{"formula": "beta-Si3N4", "sg": "P63/m", "case": "Nb on Si's site, charge -1, spin 1, about Cs symmetry, nucleus: Si with 4 N at 1.67 to 1.78 Å, 2.84 Å from the atom with the most spin", "xc": "r2SCAN on HSE06 geometries", "remark": "the isotropic part lacks core polarization", "Fermi-contact hyperfine coupling a for silicon-29 [MHz]": -18.5, "anisotropic ²⁹Si hyperfine constant b (A∥ = a + 2b) [MHz]": -0.49}
{"formula": "Al(dmap)Cl2 adsorbed on Al-terminated Ni2Al3(10-11)", "case": "dmap: 1-dimethylamino-2-propoxide", "xc": "rev-vdW-DF2", "nearest-neighbor distance from adsorbate Al to surface Al [Å]": 2.65, "d(O_ads–Al_surf), shortest [Å]": 1.89, "d(Cl_ads–Al_surf), shortest [Å]": 2.33, "largest C-C bond length inside the adsorbate [Å]": 1.53, "Al–O bond distance in the adsorbate [Å]": 1.91, "C–O bond distance in the adsorbate [Å]": 1.45}